According to GGA-PBEsol, cubic perovskite YAlO$_{3}$ (remark: without LO-TO splitting) has a top zone-centre optical mode of 789 cm^-1.
At the PET-MAD-S 1.6 (machine-learned potential) level, Li2Ag2TiS4 (C222) (remark: without LO-TO splitting) shows a top zone-centre optical mode of 434 cm^-1.
According to r²SCAN, tetragonal Ba$_{3}$Lu$_{2}$O$_{7}$ (I4/mmm) (remark: without LO-TO splitting) has a top zone-centre optical mode of 537 cm^-1.
At the r²SCAN level, LiAgIn2Se3Te (P1) (remark: without LO-TO splitting) shows a top zone-centre optical mode of 323 cm^-1.